Computed values

Formula & Space group & System & Functional & Remark & Result \\
\hline
LaRu2P2 & I4/mmm & (101) surface, 3.8 Å film & DFT-PBEsol & - & work function 4.5 eV \\
TaAl & P4/mmm & - & DFT-PBEsol & - & density of states within about 0.2 eV of the Fermi level 0.379 states/eV per atom; mean Fermi velocity 6.057 10⁵ m/s \\
K2TaNbO6 & Pm & neutral O vacancy (site 5 of 5), 30-atom cell & BLYP & doubtful & net spin moment of the cell 0.116 μB; largest spin moment on one atom 0.039 μB \\
ZrNbN2 & Pmma & neutral point defect C_{i}, relative to the pure elements, supercell of 32 atoms & PET-OMAD-S (machine-learned potential) & - & formation energy 4.8 eV \\
AgCrTe2(11-20) slab & R3m & 4.1 Å thick film & DFT-PBE & - & largest spin moment on one atom 3.074 μB \\
ZnSe (zinc selenide) & I-4m2 & neutral point defect V_{Zn}, biaxially strained by -1% in the (001) plane, cell of 32 atoms & DFT-PBE & doubtful: the moment doesn't fit the electron count, so bands are partly filled on this k-mesh & net spin moment of the cell 0.861 μB; largest spin moment on one atom 0.076 μB \\
wurtzite boron nitride & - & point defect C_{N}, on 1 of 24 sublattice sites & SCAN & doubtful: it includes the strain energy of another functional's geometry & substitution energy 4.8 eV \\
Mg3CTe & Pm-3m & neutral point defect H_{i}, 35-atom simulation cell & DFT-PBEsol & - & largest shift of a host atom 0.221 Å \\
Al4PAsSb2(010) slab & Cm & 6.2 Å thick film & DFT-PBEsol & - & surface energy 0.7 J/m2 \\
Ge3Si11 & Cm & point defect Ga_{Ge} (site 2 of 3), on 1 of 6 sublattice sites & DFT-PBEsol & - & calculated gap between filled and empty levels 0.000 eV \\
HfZrVRe3 & P63mc & - & SevenNet-l3i5 (machine-learned potential) & - & volume 17 Å³/atom \\
ZrCuSiP & P4/nmm & neutral point defect H_{i}, relative to the pure elements, supercell of 32 atoms & DFT-PBE & doubtful: it includes the strain energy of another functional's geometry & formation energy 1.0 eV \\